SnGe3 in P-4m2 ((001) plane strained biaxially by +0.5%) was studied in GFN1-xTB (tight binding), where its atomic volume equals 26.2 A^3/atom.

Within HSE12s, Zr6C2N in P-31m is found to have an atomic volume of 16.9 A^3/atom.